{"compound": "Zn3SeTe2", "space_group": "I-4m2", "method": "DFT (PBEsol)", "bulk modulus B0 [GPa]": 55}
{"compound": "LuCu4Ga", "space_group": "Cmmm", "method": "DFT (PBEsol)", "bulk modulus B0 [GPa]": 129}
{"compound": "Zn6S5Te", "space_group": "P3m1", "method": "Stillinger-Weber (force field)", "bulk modulus B0 [GPa]": 105}
{"compound": "Nb2Ge3", "space_group": "I4/mmm", "method": "DFT (PBEsol)", "bulk modulus B0 [GPa]": 156}